Computed values

Formula	Space group	Case	Theory	Debye temperature from elastic constants [K]
Y-Lu compound YLu	P$\bar{3}$m1, no. 164	2 + 2 superlattice	PBEsol	218.6